First-principles data

Formula & Symmetry & Functional & Maximum polar-mode LO frequency ωLO [cm-1] \\
\hline
Er2SiO4S & Cmce & r²SCAN & 1034 \\
trigonal MgCd7O8 & #156 & r²SCAN & 532 \\
trigonal La6Ge2RuS14 & #143 & r²SCAN & 435 \\
monoclinic BaMg3GeN4 & #8 & r²SCAN & 769 \\
monoclinic barium hexaselenodiphosphate(IV) (Ba2P2Se6) & #14 & r2SCAN and r2SCAN+rVV10 & 478 \\
CdVO3 & Pnma & r2SCAN+U and HSE06 & 964 \\
monoclinic bismuth diselenide (BiSe2) & #12 & r2SCAN and r2SCAN+rVV10 & 165 \\
AgGaSnS4 & I-4 & r2SCAN and r2SCAN+rVV10 & 380 \\
P2Se2O9 & Cc & r²SCAN & 1210 \\
tetragonal Cu6TaVTe8 & #115 & r2SCAN and r2SCAN+rVV10 & 300 \\
monoclinic Cs3NpO4(OH)2·3H2O & #15 & r²SCAN & 3715 \\
BiAsTeSe2 & R3m & r2SCAN and r2SCAN+rVV10 & 212 \\
triclinic BaAg2SnTeS3 & #1 & r2SCAN and r2SCAN+rVV10 & 364 \\
GdMn2O5 & Pbam & r2SCAN+U and HSE06 & 725 \\
tetragonal BaEu2PtO5 & #117 & PBEsol+U & 692 \\
tetragonal europium hydride bromide (EuHBr) & #129 & r2SCAN and HSE06 & 1012 \\
SnGe2F8 & C2/m & r2SCAN and r2SCAN+rVV10 & 622 \\
rhombohedral SmZnPO & #166 & r²SCAN & 547 \\
tetragonal La2GeWO8 & #82 & r²SCAN & 876 \\
KGe3TaO9 & P-6c2 & r²SCAN & 934 \\
perovskite rubidium cobalt trifluoride & - & r2SCAN+U and HSE06 & 477 \\
cubic Ba2MnSnO6 & #225 & r2SCAN+U and HSE06 & 685 \\
monoclinic SrAgScSe3 & #11 & r²SCAN & 270 \\
CaFeAsF & P4/nmm & r2SCAN and PBEsol+U & 417 \\